First-principles data

crystal, theory, carbon-hydrogen distance in the activated complex (bond being broken) [Å], r(H···O) of the newly forming bond in the transition structure [Å], "absolute value of the transition-state imaginary frequency, frozen slab [cm^-1]", net Bader charge of the adsorbate at the transition state [e], ΔZPE‡ (forward) [eV]
surface reaction CH2C(C)CH2* + O* ⟶ CH2C(C)CH* + OH* on the Ru(0001) slab, rev-vdW-DF2, 1.49, 1.17, 1323, -1.38, -0.16